Calculated properties

crystal	symmetry	theory	IPA birefringence Δn(0) in the static limit	index of refraction n(λ → ∞) at the independent-particle level
ScAl2CON	P3m1	r2SCAN with independent particles and HSE06's gap, at long wavelengths	0.121	2.32